Computed values

With ωB97X-D3(BJ), we obtain for gaseous Al(OH)(Me-amd)2⁺ (doublet, cation of: bis(N,N'-dimethylacetamidinato)(hydroxo)aluminium) a Hirshfeld charge q(Al) of 0.53 e, a total Hirshfeld charge on the hydroxido ligand of -0.26 e, a least positive Hirshfeld charge on one N,N'-dimethylacetamidinato ligand of 0.06 e, a most positive Hirshfeld charge on one N,N'-dimethylacetamidinato ligand of 0.67 e, a Hirshfeld spin density on Al of 0.02 and a Hirshfeld spin population on the hydroxo ligand of 0.01.